Calculated properties

We ran LDA on Al4TeSe2S (R3m) and found that its lowest optical phonon at the zone centre (negative if imaginary) is 22.17 cm⁻¹.

When a freestanding sheet of GaIn3S4 (in-plane strain: -1%, biaxial) is calculated with PBE, the calculated band gap is 2.14 eV.